DFT results

tetragonal MgAg2SiTe4 (I-4, #82) by r2SCAN meta-GGA → mean electron effective mass 0.15 m_e